Simulation summary

- missing oxygen atom in amorphous In-Ga-Zn oxide with In, Ga and Zn in the atomic ratio 2:1:2: DD-PBE0 (remark: a learned potential made the glass; not checked against measurements; leaves out sites that trap nothing; some of its traps are shallow in r2SCAN, and may ionise in a larger cell) standard deviation among sites of the charge-state transition level (+2/0), after any energetically downhill hop in either charge state 0.36 eV
- interstitial H in amorphous Sn-Zn oxide (Sn:Zn = 1:1): hybrid DFT (HSE06) (remark: a learned potential made the glass; not checked against measurements; the RPA puts such levels lower in energy; some of its traps are shallow in r2SCAN, and may ionise in a larger cell) site-to-site variation (standard deviation) of the +1/-1 defect level 0.26 eV, standard deviation among sites of the charge-state transition level (+1/-1), after any energetically downhill hop in either charge state 0.25 eV
- an O vacancy holding one H in amorphous In-Si oxide (In:Si = 5:1): HSE06 (relaxed in HSE06) (remark: a learned potential made the glass; not checked against measurements; the RPA puts such levels lower in energy; some of its traps are shallow in r2SCAN, and may ionise in a larger cell; leaves out sites that trap nothing; at some sites another trap is over 1 eV lower) site-to-site variation (standard deviation) of the +1/-1 defect level 0.34 eV, standard deviation among sites of the charge-state transition level (+1/-1), after any energetically downhill hop in either charge state 0.34 eV